1. gaseous ScCl2(OtBu), name: (tert-butoxo)dichloroscandium: G0W0@ωB97X-D3(BJ)//ωB97X-D3(BJ) (remark: not checked against measurements) ionization energy of occupied level 7, counted from the highest, degenerate levels grouped 13.0 eV, ionization energy of occupied level 8, counted from the highest, degenerate levels grouped 13.6 eV, ionization energy of occupied level 9, counted from the highest, degenerate levels grouped 13.7 eV, ionization energy of occupied level 10, counted from the highest, degenerate levels grouped 14.5 eV, ionization energy of occupied level 11, counted from the highest, degenerate levels grouped 15.9 eV, ionization energy of occupied level 12, counted from the highest, degenerate levels grouped 16.3 eV
2. gaseous CF3I, name: trifluoroiodomethane: G0W0@ωB97X-D3(BJ)//ωB97X-D3(BJ) (remark: not checked against measurements) ionization energy of occupied level 7, counted from the highest, degenerate levels grouped 20.9 eV, ionization energy of occupied level 8, counted from the highest, degenerate levels grouped 22.9 eV, ionization energy of occupied level 9, counted from the highest, degenerate levels grouped 24.3 eV, ionization energy of occupied level 10, counted from the highest, degenerate levels grouped 38.8 eV
3. gaseous SiMe3, name: trimethylsilyl radical: G0W0@ωB97X-D3(BJ)//ωB97X-D3(BJ) (remark: not checked against measurements) ionization energy of occupied level 7, counted from the highest, degenerate levels grouped 15.7 eV, ionization energy of occupied level 8, counted from the highest, degenerate levels grouped 22.1 eV, ionization energy of occupied level 9, counted from the highest, degenerate levels grouped 22.9 eV
4. gaseous Pd(CO)2, name: dicarbonylpalladium: G0W0@ωB97X-D3(BJ)//ωB97X-D3(BJ) (remark: not checked against measurements) ionization energy of occupied level 7, counted from the highest, degenerate levels grouped 35.7 eV